Bi6 cluster on Ru(0001), unreacted with the surface by r²SCAN+rVV10 (remark: this method missed its lab check; a larger cell may hold a lower, longer shape; the program warned about an electronic state) => energy of the heaped or upright form less the flat-lying form 5.44 eV
a 4-atom Al cluster on monolayer h-BN, unreacted with the surface by DFT (PBEsol) (remark: the same calculation in r2SCAN+rVV10 missed its lab check) => energy of the heaped or upright form less the flat-lying form -0.25 eV
TiC(100)-supported Ti_4 cluster (bare support), unreacted with the surface by RPBE (remark: the same calculation in r2SCAN+rVV10 missed its lab check; rests on an intact structure that is metastable against reacting with the surface) => energy of the heaped or upright form less the flat-lying form 1.20 eV
Pd5 cluster on Cu(100), unreacted with the surface by DFT (PBEsol) (remark: the same calculation in r2SCAN+rVV10 missed its lab check; a larger cell may hold a lower, longer shape; rests on an intact structure that is metastable against reacting with the surface) => energy of the heaped or upright form less the flat-lying form 0.83 eV
adsorbed Cu cluster of 4 atoms on alpha-cristobalite SiO2 (101) having 4.9 Si-H sites per nm², unreacted with the surface by r²SCAN+rVV10 (remark: this method missed its lab check; rests on an intact structure that is metastable against reacting with the surface) => energy of the heaped or upright form less the flat-lying form 0.77 eV
5-atom W cluster on TiN(111), with a full layer of O in the places of the next N, and H on one O in three, unreacted with the surface by DFT (PBEsol) (remark: the same calculation in r2SCAN+rVV10 missed its lab check; rests on an intact structure that is metastable against reacting with the surface; an idealized termination; the flat form isn't level) => energy of the heaped or upright form less the flat-lying form -1.84 eV
6-atom rhodium nucleus on the surface of monolayer MoTe2, unreacted with the surface by r²SCAN+rVV10 (remark: this method missed its lab check; rests on an intact structure that is metastable against reacting with the surface; the flat form isn't level) => energy of the heaped or upright form less the flat-lying form -0.87 eV
a 4-atom Mn cluster on monolayer WSe2, unreacted with the surface by rev-vdW-DF2 (remark: the same calculation in r2SCAN+rVV10 missed its lab check) => energy of the heaped or upright form less the flat-lying form -0.44 eV
a 6-atom Rh cluster on monolayer WS2, unreacted with the surface by rev-vdW-DF2 (remark: the same calculation in r2SCAN+rVV10 missed its lab check; the program warned about an electronic state; the flat form isn't level) => energy of the heaped or upright form less the flat-lying form -0.79 eV
3-atom Mn cluster on the bare m-HfO2(-111) surface, unreacted with the surface by r²SCAN+rVV10 (remark: this method missed its lab check) => energy of the heaped or upright form less the flat-lying form 0.73 eV
a 6-atom Ti cluster on Ti(0001), unreacted with the surface by RPBE (remark: the same calculation in r2SCAN+rVV10 missed its lab check; the slab's magnetism may be an artefact) => energy of the heaped or upright form less the flat-lying form 0.32 eV
Al_3 cluster adsorbed on a freestanding MoS2 monolayer with a top-side S vacancy concentration of 1/16, unreacted with the surface by r²SCAN+rVV10 (remark: this method missed its lab check; only one of the forms has an atom in the vacancy; a much lower form may have been missed; the flat form isn't level) => energy of the heaped or upright form less the flat-lying form 2.49 eV
Cu_6 on ML 1T-PtSe2, unreacted with the surface by r²SCAN+rVV10 (remark: this method missed its lab check) => energy of the heaped or upright form less the flat-lying form 0.06 eV
4-atom Rh cluster on the β-Si3N4(10-10) surface with NH2 and NH groups at 4.5 and 4.5 per nm², respectively, unreacted with the surface by DFT (PBEsol) (remark: the same calculation in r2SCAN+rVV10 missed its lab check; may include a change of the surface itself; an atom lies within the surface; a lower flat form between the capping groups may have been missed; the flat form isn't level) => energy of the heaped or upright form less the flat-lying form -1.12 eV
4-atom Cu cluster on H-passivated Si(110) with one H per surface Si atom, unreacted with the surface by rev-vdW-DF2 (remark: the same calculation in r2SCAN+rVV10 missed its lab check; rests on an intact structure that is metastable against reacting with the surface) => energy of the heaped or upright form less the flat-lying form -0.27 eV
Mg_5/graphene, unreacted with the surface by r²SCAN+rVV10 (remark: this method missed its lab check; a larger cell may hold a lower, longer shape) => energy of the heaped or upright form less the flat-lying form -0.64 eV
Co5 cluster on Ta(110), unreacted with the surface by RPBE (remark: the same calculation in r2SCAN+rVV10 missed its lab check; its magnetic state differs between methods) => energy of the heaped or upright form less the flat-lying form 1.15 eV
Ru4 cluster on Ir(111), unreacted with the surface by RPBE (remark: the same calculation in r2SCAN+rVV10 missed its lab check) => energy of the heaped or upright form less the flat-lying form 0.94 eV
RuO2(110)-supported Rh_2 cluster (bare support), unreacted with the surface by RPBE (remark: the same calculation in r2SCAN+rVV10 missed its lab check; the slab's magnetism may be an artefact) => energy of the heaped or upright form less the flat-lying form 1.30 eV
a 3-atom Pd cluster on bare α-Al2O3(0001), unreacted with the surface by rev-vdW-DF2 (remark: the same calculation in r2SCAN+rVV10 missed its lab check; the heaped form may be barely stable, or a saddle; the flat form isn't level) => energy of the heaped or upright form less the flat-lying form 0.28 eV
Pt_4 on tetragonal W2N (β-Mo2N type), clean (001) surface, unreacted with the surface by DFT (PBEsol) (remark: the same calculation in r2SCAN+rVV10 missed its lab check; rests on an intact structure that is metastable against reacting with the surface; the surface is metastable, as it has a lower form) => energy of the heaped or upright form less the flat-lying form 2.44 eV
Ru_2 on ML 1T-SnS2, unreacted with the surface by r²SCAN+rVV10 (remark: this method missed its lab check; a much lower form may have been missed; rests on an intact structure that is metastable against reacting with the surface; its magnetic state differs between methods) => energy of the heaped or upright form less the flat-lying form -0.62 eV
a 3-atom Co cluster on monolayer 1T-HfS2, unreacted with the surface by DFT (PBEsol) (remark: the same calculation in r2SCAN+rVV10 missed its lab check; rests on an intact structure that is metastable against reacting with the surface) => energy of the heaped or upright form less the flat-lying form 2.83 eV
MgO(100)-supported Sn_4 cluster (bare support), unreacted with the surface by HSE06+D3(BJ)//r²SCAN+rVV10 (remark: the same calculation in r2SCAN+rVV10 missed its lab check; the flat form isn't level) => energy of the heaped or upright form less the flat-lying form 1.62 eV
a 3-atom Ru cluster on monolayer MoSe2, unreacted with the surface by DFT (PBEsol) (remark: the same calculation in r2SCAN+rVV10 missed its lab check) => energy of the heaped or upright form less the flat-lying form 0.38 eV
a 4-atom Mo cluster on bare WC(0001), ending in W, unreacted with the surface by r²SCAN+rVV10 (remark: this method missed its lab check) => energy of the heaped or upright form less the flat-lying form 1.72 eV
6-atom ruthenium nucleus on clean θ-TaN(0001) (Ta-terminated), unreacted with the surface by r²SCAN+rVV10 (remark: this method missed its lab check; the program warned about an electronic state; the slab's magnetism may be an artefact) => energy of the heaped or upright form less the flat-lying form 3.41 eV
Re6 cluster on W(110), unreacted with the surface by RPBE (remark: the same calculation in r2SCAN+rVV10 missed its lab check) => energy of the heaped or upright form less the flat-lying form 1.04 eV
Al5 cluster on Mo(110), unreacted with the surface by r²SCAN+rVV10 (remark: this method missed its lab check) => energy of the heaped or upright form less the flat-lying form 0.95 eV
cluster of 6 Mo atoms on the clean rutile TiO2(110) surface, unreacted with the surface by DFT (PBEsol) (remark: the same calculation in r2SCAN+rVV10 missed its lab check; depends on the slab's thickness) => energy of the heaped or upright form less the flat-lying form -1.32 eV
GaN(10-10)-supported Ir_2 cluster (bare support), unreacted with the surface by rev-vdW-DF2 (remark: the same calculation in r2SCAN+rVV10 missed its lab check) => energy of the heaped or upright form less the flat-lying form 1.98 eV
6-atom Cu cluster on bare Si0.5Ge0.5(100), with buckled dimers (p(2×2)), unreacted with the surface by DFT (PBEsol) (remark: the same calculation in r2SCAN+rVV10 missed its lab check; an atom lies within the surface) => energy of the heaped or upright form less the flat-lying form 0.05 eV